the reaction Ru(C2H5)Cp(CO)2* → Ru(cyclo[CCHCHCHCH])(C2H5)(CO)2* + H* on Ru(10-15) was studied in rev-vdW-DF2, where its transition-state C–H bond length for the bond being broken equals 1.38 Å, its magnitude of the TS imaginary frequency with the slab atoms held fixed equals 538 cm-1, its Bader charge on the adsorbate in the transition state (net) equals -1.15 e and its zero-point energy correction to the forward activation energy equals -0.08 eV.